DFT results

With optB86b-vdW on r²SCAN geometries, we obtain for Ca migration by the vacancy mechanism in Ni2Al3 in P-3m1 (on Ni's site, paired with a vacancy of Ni) (remark: not checked against measurements; an upper bound; activation energies built on it missed their lab check) a migration barrier (within the (001) plane) of 3.21 eV, a upper bound on the migration barrier (in all three dimensions) of 3.47 eV and a top of the highest hop in which the guest moves (above the lowest guest-vacancy pair) of 2.72 eV.
With PBEsol, we obtain for S migration by the vacancy mechanism in ZrSiO4 in I41/amd (path: the lowest for long-range travel, on O's site, paired with a vacancy of O, charge +2) (remark: not checked against measurements) a migration barrier of 2.38 eV, a migration volume (positive if pressure raises the barrier) of 4.4 Å³, a slope of the migration barrier with tensile biaxial strain in the (001) plane of -12 meV/%, a slope of the migration barrier with tensile strain under uniaxial stress along [100] (minimum over orientations) of -135 meV/% and a slope of the migration barrier with tensile strain under uniaxial stress along [100] (maximum over orientations) of 123 meV/%.
With PBEsol on r²SCAN geometries, we obtain for Ag<sub>i</sub> diffusion in ruthenium monosilicide (RuSi) in Pm-3m, cubic (remark: not checked against measurements; sensitive to the numerical settings) a migration barrier (in all three dimensions) of 1.43 eV and a solution energy at the highest saddle (against bulk Ag) of 9.61 eV.
Calculations on vacancy-mediated germanium diffusion in hafnium (Hf) in P6<sub>3</sub>/mmc, hexagonal (occupying the Hf lattice site, associated with a missing Hf atom) with optB86b-vdW on r²SCAN geometries (remark: not checked against measurements) yield a migration barrier (within the (001) plane) of 0.81 eV, a upper bound on the migration barrier (in all three dimensions) of 0.97 eV, a top of the highest hop in which the guest moves (above the lowest guest-vacancy pair) of 0.81 eV and a solute-vacancy binding energy (positive if they attract) of 0.13 eV.
With r2SCAN, we obtain for diffusion of the O interstitial or interstitialcy along the (10-11) twin boundary in WC-type TaN (remark: not checked against measurements) a migration barrier (along [1-210]) of 3.61 eV, a migration barrier (along [10-1-2]) of 3.61 eV, a migration barrier in the easiest direction minus the bulk's of -0.64 eV and a migration barrier in the easiest direction minus the bulk's, plus the segregation energy of -3.87 eV.
Calculations on diffusion of the interstitial H along the coincidence interface of C54 TiSi2(001) with Si-terminated 3C-SiC(111) (10.7° twist, 3:7 matching of 2D unit cells, 1.6% and 1% strain on the SiC side, axes a, b, c in order of increasing length) with RPBE (remark: the same calculation in r2SCAN missed its lab check; an idealized interface) yield a migration barrier (along [110]) of 0.75 eV, a migration barrier (in the plane, perpendicular to [110]) of 0.75 eV, a migration barrier in the easiest direction minus the bulk's of 0.37 eV and a migration barrier in the easiest direction minus the bulk's, plus the segregation energy of 0.06 eV.
With PBEsol on r²SCAN geometries, we obtain for vacancy-mediated osmium diffusion in gold (Au) in Fm-3m, cubic (occupying the Au lattice site, associated with a missing Au atom) (remark: not checked against measurements; a moment differs between the k-meshes) a migration barrier (in all three dimensions) of 1.82 eV and a solute-vacancy binding energy (positive if they attract) of 0.02 eV.
Calculations on Os<sub>i</sub> diffusion in tungsten mononitride (WN) in Pm-3m, cubic with r2SCAN (remark: not checked against measurements; a lower, disordered structure isn't counted; a lower resting form isn't counted; a lower path may be missing) yield a migration barrier (in all three dimensions) of 4.96 eV, a solution energy at the highest saddle (against bulk Os) of 7.45 eV and a migration barrier as a true interstitial, never resting on a host atom's site of 7.47 eV.
Calculations on the sulfur–vacancy pair moving on the oxygen sublattice in alpha-aluminum oxide (path: the lowest for long-range travel within one plane, charge 0) with HSE06 (remark: not checked against measurements) yield a migration barrier of 4.92 eV.
With optB86b-vdW on r²SCAN geometries, we obtain for Fe migration by the vacancy mechanism in TaSi2 in P6222 (on Ta's site, paired with a vacancy of Ta) (remark: not checked against measurements; an upper bound; a lower path may be missing; activation energies built on it missed their lab check) a migration barrier (along [010]) of 5.22 eV, a upper bound on the migration barrier (in all three dimensions) of 5.46 eV and a top of the highest hop in which the guest moves (above the lowest guest-vacancy pair) of 3.83 eV.
With PBEsol on r²SCAN geometries, we obtain for vacancy-mediated manganese diffusion in niobium monocarbide (NbC) in Fm-3m, cubic (occupying the C lattice site, associated with a missing C atom) (remark: not checked against measurements; the ideal crystal is unstable in this method; activation energies built on it missed their lab check) a migration barrier (in all three dimensions) of 2.13 eV and a top of the highest hop in which the guest moves (above the lowest guest-vacancy pair) of 0.99 eV.
With optB86b-vdW on r²SCAN geometries, we obtain for Rh<sub>i</sub> diffusion in titanium disilicide (TiSi<sub>2</sub>) in Cmcm, orthorhombic (b > c > a) (remark: not checked against measurements) a migration barrier (within the (010) plane) of 3.02 eV, a upper bound on the migration barrier (in all three dimensions) of 4.27 eV and a solution energy at the highest saddle (against bulk Rh) of 3.52 eV.